{"formula": "α-cristobalite SiO2(101) with 4.9 single silanols per nm²", "case": "band of the O-H stretch of weakly hydrogen-bonded OH bonded to Si (one mode per cell) at the reacting site before the step O-SiMe3* + SiH2Cl2 → O-SiH2Cl* + SiMe3Cl (earlier: SiMe3(NMe2) binds at O-H and loses NMe2 as HNMe2), 1.6 nm² cell", "xc": "rev-vdW-DF2", "remark": "not checked against measurements", "infrared intensity (per cell, field normal to the surface) [km/mol]": 16}